{"compound": "Rh (metallic rhodium)", "space_group": "Fm-3m, No. 225", "system": "Ni_Rh at the 1/2⟨110⟩ edge dislocation, b = 1/2⟨110⟩, ξ ∥ ⟨112⟩, (111) glide plane, defect repeated periodically every 9.3 Å along the line", "method": "RPBE on PBEsol geometries", "remark": "the same calculation in r2SCAN missed its lab check in other metals", "binding energy to the dislocation (positive if they attract) [eV]": 0.32}
{"compound": "Si (elemental silicon)", "space_group": "Fd-3m, No. 227", "system": "Sb_Si at the 60° perfect dislocation, Burgers vector 1/2⟨110⟩, line along ⟨110⟩, glide plane (111), core structure: glide set, with a 5/7 ring and its core atoms paired along the line, one defect per 15.4 Å of line", "method": "DFT-r2SCAN", "remark": "this method missed its lab check", "binding energy to the dislocation (positive if they attract, Fermi level 0.21 eV above the valence band) [eV]": 0.50, "binding energy to the dislocation (positive if they attract, Fermi level 0.34 eV above the valence band) [eV]": 0.50}
{"compound": "SiC", "space_group": "P63mc", "system": "Mo on Si's site at the Si core of the basal 90° Shockley partial, 4H polytype, Burgers vector 1/3⟨1-100⟩, line along ⟨11-20⟩, glide plane (0001), core structure: glide set, with the double-period reconstruction, one defect per 12.3 Å of line", "method": "DFT-r2SCAN", "remark": "this method missed its lab check in Si", "binding energy to the dislocation (positive if they attract, Fermi level 0.48 eV above the valence band) [eV]": 1.24, "binding energy to the dislocation (positive if they attract, Fermi level 2.4 eV above the valence band) [eV]": 1.25}
{"compound": "Mo", "space_group": "Im-3m", "system": "Zr on Mo's site at the 1/2⟨111⟩ 71° mixed dislocation, Burgers vector 1/2⟨111⟩, line along ⟨111⟩, glide plane (110), one defect per 8.1 Å of line", "method": "DFT-PBEsol", "remark": "the same calculation in r2SCAN missed its lab check in other metals", "binding energy to the dislocation (positive if they attract) [eV]": 0.74}
{"compound": "GaN (gallium(III) nitride)", "space_group": "P63mc, No. 186", "system": "single N vacancy at a mixed ⟨c+a⟩ TD, b = 1/3⟨11-23⟩, line direction [0001], slip plane (1-100), lowest-energy core found, one defect every 10.4 Å along the line", "method": "DFT-r2SCAN", "remark": "this method missed its lab check in Si; may not be converged with the cell's size", "binding energy to the dislocation (positive if they attract, charge +1) [eV]": 2.80}
{"compound": "Ta (tantalum metal)", "space_group": "Im-3m, No. 229", "system": "1/2⟨111⟩ screw dislocation with an B interstitial, dislocation with b = 1/2⟨111⟩ lying along ⟨111⟩, defect–image distance 8.5 Å along the line", "method": "DFT-PBEsol", "remark": "the same calculation in r2SCAN missed its lab check", "binding energy to the dislocation (positive if they attract) [eV]": 0.69}
{"compound": "Co", "space_group": "P63/mmc", "system": "interstitial F at the prismatic ⟨a⟩ edge dislocation, Burgers vector 1/3⟨11-20⟩, line along [0001], glide plane (1-100), one defect per 8.2 Å of line", "method": "RPBE", "remark": "the same calculation in r2SCAN missed its lab check in other metals; an electronic state is unsure", "binding energy to the dislocation (positive if they attract) [eV]": 2.25}
{"compound": "GaAs (gallium(III) arsenide)", "space_group": "F-43m, No. 216", "system": "substitutional S on the As site at the As-core 90° Shockley partial, Burgers vector 1/6⟨112⟩, line along ⟨110⟩, glide plane (111), core structure: glide set, with the double-period reconstruction, one defect per 16.0 Å of line", "method": "dielectric-dependent r²SCAN hybrid on r²SCAN geometries", "remark": "the same calculation in r2SCAN missed its lab check in Si; includes the potential of a charged line, which depends on the cell", "binding energy to the dislocation (positive if they attract, Fermi level at mid-gap, charge -1 at the core and +1 in the bulk) [eV]": 0.82}
{"compound": "W (wolfram)", "space_group": "Im-3m, No. 229", "system": "substitutional P on the W site at the 1/2⟨111⟩ screw dislocation, dislocation with b = 1/2⟨111⟩ lying along ⟨111⟩, defect–image distance 8.2 Å along the line", "method": "RPBE on PBEsol geometries", "remark": "the same calculation in r2SCAN missed its lab check", "binding energy to the dislocation (positive if they attract) [eV]": 1.17}
{"compound": "Cu (copper)", "space_group": "Fm-3m, No. 225", "system": "Ir_Cu at the 60° 1/2⟨110⟩ dislocation, b = 1/2⟨110⟩, ξ ∥ ⟨110⟩, (111) glide plane, defect repeated periodically every 7.6 Å along the line", "method": "DFT-PBEsol", "remark": "the same calculation in r2SCAN missed its lab check", "binding energy to the dislocation (positive if they attract) [eV]": 0.08}
{"compound": "InP (indium(III) phosphide)", "space_group": "F-43m, No. 216", "system": "hydrogen interstitial at the P-core 90-degree Shockley partial, Burgers vector 1/6⟨112⟩, line along ⟨110⟩, glide plane (111), core structure: glide set, with the double-period reconstruction, one defect per 16.7 Å of line", "method": "DFT-r2SCAN", "remark": "this method missed its lab check in Si; includes the potential of a charged line, which depends on the cell", "binding energy to the dislocation (positive if they attract, Fermi level 0.49 eV above the valence band) [eV]": 0.69, "binding energy to the dislocation (positive if they attract, Fermi level 1.03 eV above the valence band) [eV]": 1.77}
{"compound": "Ni", "space_group": "Fm-3m", "system": "Al on Ni's site at the 1/2⟨110⟩ edge dislocation, Burgers vector 1/2⟨110⟩, line along ⟨112⟩, glide plane (111), one defect per 8.7 Å of line", "method": "RPBE", "remark": "the same calculation in r2SCAN missed its lab check", "binding energy to the dislocation (positive if they attract) [eV]": 0.16}
{"compound": "Ir (iridium)", "space_group": "Fm-3m, No. 225", "system": "Fe_Ir at the 1/2⟨110⟩ edge dislocation, b = 1/2⟨110⟩, ξ ∥ ⟨112⟩, (111) glide plane, defect repeated periodically every 9.4 Å along the line", "method": "DFT-PBEsol", "remark": "the same calculation in r2SCAN missed its lab check in other metals", "binding energy to the dislocation (positive if they attract) [eV]": 0.43}
{"compound": "Al (aluminium)", "space_group": "Fm-3m, No. 225", "system": "Rh_Al at the 1/2⟨110⟩ edge dislocation, b = 1/2⟨110⟩, ξ ∥ ⟨112⟩, (111) glide plane, defect repeated periodically every 9.8 Å along the line", "method": "RPBE on PBEsol geometries", "remark": "the same calculation in r2SCAN missed its lab check", "binding energy to the dislocation (positive if they attract) [eV]": 0.23}
{"compound": "Ge (germanium)", "space_group": "Fd-3m, No. 227", "system": "Cu substituting for Ge at the 30° Shockley partial, Burgers vector 1/6⟨112⟩, line along ⟨110⟩, glide plane (111), core structure: glide set, with its core atoms paired along the line, one defect per 16.1 Å of line", "method": "HSE06 on r²SCAN geometries", "remark": "the same calculation in r2SCAN missed its lab check in Si; an electronic state is unsure", "binding energy to the dislocation (positive if they attract, Fermi level 0.11 eV above the valence band) [eV]": 1.21, "binding energy to the dislocation (positive if they attract, Fermi level 0.61 eV above the valence band) [eV]": 0.90}
{"compound": "Ru (ruthenium metal)", "space_group": "P63/mmc, No. 194", "system": "Sb_Ru at the prismatic ⟨a⟩ edge dislocation, b = 1/3⟨11-20⟩, line direction [0001], slip plane (1-100), one defect per 8.5 Å of dislocation line", "method": "RPBE on PBEsol geometries", "remark": "the same calculation in r2SCAN missed its lab check in other metals", "binding energy to the dislocation (positive if they attract) [eV]": 1.84}